r2SCAN predicts that calcium cadmium germanide (CaCdGe) in P-62m (remark: without LO-TO splitting) has a top optical phonon of 217 cm-1.
r2SCAN gives barium tantalum oxide (Ba2Ta2O7) in C2/m a highest polar longitudinal frequency of 939 cm-1.